Simulation summary

| compound | case | method | remark | Gibbs energy of the reactant complex relative to the separated reactants (25 °C) [kJ/mol] | Gibbs energy of the product complex relative to the separated reactants (25 °C) [kJ/mol] |
|---|---|---|---|---|---|
| aqueous Ge–H oxidation of germanium, modeled as a GeH(GeH₃)₂-H cluster, with H₂O₂ as the oxidant | no further explicit waters, etchant at 1 mol/L, one-step oxidation | LC-ωPBE-D3(BJ)/SMD//B3LYP-D4 | this method missed its lab check | 23.8 | -340.9 |